Calculations on the complex formed by O-site F and La-site Ge in hexagonal La2O3 (charge -1, spin 1/2, on the O site with 4 La at a mean 2.39 Å, about C1 symmetry, nucleus: O with 1 Ge at 1.99 Å and 5 La at 2.63 to 2.96 Å, 1.99 Å from the atom with the most spin) with HSE06 (remark: this charge is never the stable one) yield an isotropic ¹⁷O hyperfine constant A_iso of -4.45 MHz, an electron–nuclear dipolar coupling constant T for ¹⁷O (A∥ = A_iso + 2T) of -6.77 MHz, a ¹⁷O quadrupolar coupling constant C_Q of -3.26 MHz, an EFG asymmetry parameter η of 0.18, a ∫(ρ↑ − ρ↓) dV over the atom's Voronoi cell of 0.056 electrons and a N_s↑ − N_s↓ in the atom's PAW sphere of 0.001 electrons.
Calculations on the complex formed by Zr-site La and a missing O atom in monoclinic ZrO2 (charge -2, spin 1/2, on the O site with 3 Zr at a mean 2.09 Å, about C1 symmetry, nucleus: O with 3 Zr at 2.06 to 2.14 Å, 3.72 Å from the atom with the most spin) with HSE06 yield an isotropic ¹⁷O hyperfine constant A_iso of -15.0 MHz, an electron–nuclear dipolar coupling constant T for ¹⁷O (A∥ = A_iso + 2T) of -2.79 MHz, a ¹⁷O quadrupolar coupling constant C_Q of 0.88 MHz, an EFG asymmetry parameter η of 0.47, a ∫(ρ↑ − ρ↓) dV over the atom's Voronoi cell of 0.045 electrons and a N_s↑ − N_s↓ in the atom's PAW sphere of 0.002 electrons.